DFT results

4H-carborundum (P63mc, hexagonal), C_{i}, polytype 4H, total charge Q = +2, local symmetry Cs | PBEsol at r2SCAN's lattice | bond length C-C (at the defect): 1.276 Å
monoclinic HfO2 (P21/c), C on O's site next to C on O's site, charge 0, at a 4-fold site of O and a 3-fold site of O, C1 symmetry | r2SCAN meta-GGA | bond length C-C (at the defect): 1.386 Å | net spin moment: 0 μB